Computed values

| compound | symmetry | functional | result |
|---|---|---|---|
| tetragonal Na2KPS4 | I-42m, #121 | r²SCAN+rVV10 shifted to the HSE06 gap | refractive index at 589 nm (across c) 1.99; refractive index at 589 nm (along c) 1.97 |
| CaCuO2 | C2/m | r²SCAN shifted to the HSE06 gap | refractive index at 589 nm (at 20° from a) 1.85; refractive index at 589 nm (at 11° from c) 2.09; refractive index at 589 nm (along b) 2.15 |
| triclinic Mg7H4P6O24 | P-1, #2 | r²SCAN shifted to the HSE06 gap | refractive index at 589 nm (at 22° from a) 1.58; refractive index at 589 nm (at 35° from c) 1.60; refractive index at 589 nm (at 35° from b) 1.61 |
| orthorhombic ZnBiCa2O5 | Cmc2_1, #36 | r²SCAN shifted to the HSE06 gap | refractive index at 589 nm (along a) 2.12; refractive index at 589 nm (along b) 2.46; refractive index at 589 nm (along c) 2.14 |
| monoclinic PdS2 | C2/m, #12 | r²SCAN+rVV10 shifted to the HSE06 gap | refractive index at 589 nm (along b) 3.71; refractive index at 589 nm (at 8° from a) 3.46; refractive index at 589 nm (nearly perpendicular to the ab plane) 5.09 |
| C13H13ClN4O6 | P-1 | r²SCAN+rVV10 shifted to the HSE06 gap | refractive index at 589 nm (at 33° from c) 1.65; refractive index at 589 nm (at 35° from b) 1.80; refractive index at 589 nm (at 26° from a) 1.92 |
| trigonal V2TbK2RbO8 | P-3m1, #164 | r²SCAN shifted to the HSE06 gap | refractive index at 589 nm (across c) 1.84; refractive index at 589 nm (along c) 1.91 |
| monoclinic PbSrK2F8 | P2/m, #10 | r²SCAN shifted to the HSE06 gap | refractive index at 589 nm (at 38° from c) 1.51; refractive index at 589 nm (at 42° from a) 1.54; refractive index at 589 nm (along b) 1.54 |